According to WC, Heusler InCu2Sc (biaxially strained by +1% in the (001) plane) has an electronic DOS in a window of about ±0.2 eV centered on the Fermi energy of 0.380 states/eV per atom and a mean Fermi speed of 5.884 10⁵ m/s.
According to GGA-PBEsol, ordered Mg0.4Hg0.4Zn0.2S in R3m (remark: without LO-TO splitting) has a highest-frequency Γ mode without LO–TO splitting of 385 cm^-1.
According to r²SCAN, KGaPH in P3m1 (remark: without LO-TO splitting) has a highest-frequency Γ mode without LO–TO splitting of 1619 cm^-1.
At the r²SCAN level, SnPb3STe3 in R3m (+1% [0001] uniaxial strain) shows a lowest optical-branch frequency at the BZ center (negative for an imaginary mode) of 25.27 cm^-1.